Computed values

Hydrogen at an interstitial site in Al2SbAs (P-4m2, No. 115) (in the growth regime where the defect forms most readily) was studied in r2SCAN+rVV10 with HSE06 band edges, where its formation energy (E_F = E_g/2) equals 1.77 eV. Within r2SCAN+rVV10 with HSE06 band edges, a native selenium interstitial in K4GeSe4 (P-43n, No. 218) (in the growth regime where the defect forms most readily) is found to have a formation energy (E_F = E_g/2) of 1.09 eV. F on O's site in Bi3B5O12 (Pnma) (site 4c at 0.34 0.25 0.15, in the growth that favours it most) was studied in r2SCAN+rVV10 with HSE06 band edges, where its formation energy (E_F = E_g/2) equals 0.21 eV. Nitrogen on the selenium site in indium(III) selenide (In2Se3) (Cc, No. 9) (under growth conditions most conducive to the defect, on the 4a site at (0.14, 0.27, 0.9)) was studied in r2SCAN+rVV10 with HSE06 band edges (remark: further charges may be stable), where its formation energy (E_F = E_g/2) equals 2.76 eV.